* NiCsGe (No. 62), (101) face, no spin: r2SCAN surface energy 0.26 J/m²
* PaLiO₃ (No. 166), (011̄2) face: r²SCAN+rVV10 surface energy 0.88 J/m²
* NiReZr₂ (No. 225), (110) face: r²SCAN+rVV10 surface energy 2.33 J/m²
* LaIr2 (Fd-3m), (111) surface: r2SCAN surface energy 1.75 J/m²
* ScRh3C (Pm-3m), (111) surface: r2SCAN surface energy 2.10 J/m²
* LaRu3B2 (P6/mmm), (10-10) surface: PBE surface energy 2.01 J/m²
* Heusler SnPd₂Y, (111) face: r2SCAN surface energy 1.25 J/m²
* ZnCaSi (No. 194), (101̄3) face: r2SCAN surface energy 1.11 J/m²
* PrNiH4 (Cmcm), (010) surface, no spin: r2SCAN surface energy 0.75 J/m²
* AuPdBa₂ (No. 11), (210) face: r2SCAN surface energy 0.47 J/m²
* Ni₂TbSi₂ (No. 139), (103) face, no spin: r2SCAN surface energy 1.59 J/m²
* thorium diboride (No. 191), (112̄1) face: PBE surface energy 1.89 J/m²
* TiPtBa₂O₆ (No. 225), (110) face: r2SCAN (remark: may be polar) surface energy 2.18 J/m²
* RhBaGe₃ (No. 107), (100) face: PBE surface energy 0.75 J/m²
* iridium diboride (No. 194), (101̄0) face: r²SCAN+rVV10 surface energy 1.90 J/m²
* Hf₄NS (No. 194), (0001) face: r2SCAN surface energy 1.63 J/m²
* BaTcSi (P4/nmm), (001) surface: PBE surface energy 0.16 J/m²
* Ir₃PrB₂ (No. 191), (101̄0) face: r2SCAN surface energy 2.28 J/m²
* PdAcGe₂ (No. 71), (103) face: r2SCAN surface energy 0.96 J/m²
* rock-salt ZrO (Fm-3m), (111) surface: PBE surface energy 0.38 J/m²
* ScBa₃Te₂Se₃ (No. 193), (101̄1) face: r²SCAN+rVV10 surface energy 0.65 J/m²
* HgTh₂ (No. 140), (110) face: PBE surface energy 1.17 J/m²
* MgN₂H₄ (No. 122), (101) face: r²SCAN+rVV10 (remark: may be polar) surface energy 0.75 J/m²
* NbZr (No. 221), (111) face: r2SCAN surface energy 1.94 J/m²
* La2MgPd2 (P4/mbm), (100) surface: r2SCAN surface energy 0.96 J/m²
* Ba2La6Te7 (Fm-3m), (100) surface: r²SCAN+rVV10 surface energy 0.53 J/m²
* Co₄W₂Rb₃As₆ (No. 139), (001) face, no spin: r2SCAN surface energy 0.38 J/m²
* beta-plumbic oxide (No. 136), (210) face: r²SCAN+rVV10 surface energy 1.22 J/m²
* Pd₂SrAs₂ (No. 139), (103) face: r2SCAN surface energy 0.61 J/m²
* PbBr (I4/mmm), (105) surface: r²SCAN+rVV10 surface energy 0.16 J/m²
* ScCaGe₂ (No. 59), (001) face: r2SCAN surface energy 0.51 J/m²
* ZrGeTe (No. 139), (001) face: r2SCAN surface energy 0.01 J/m²